Calculated properties

LDA run on ordered Ge0.4Si0.6 (#8), P incorporated on the Si sublattice (PSi) (site 4 of 6), 1 in 18 (remark: doubtful: it includes the strain energy of another functional's geometry) finished: substitution energy = 0.31 eV
TPSS run on InGa2N3 (#36), (100) surface, 9.9 Å film finished: calculated band gap Eg = 1.29 eV